We ran PBEsol on Cu₂SiSe₃ (Cmc2₁, No. 36) and found that its theoretical band gap is 0.5 eV.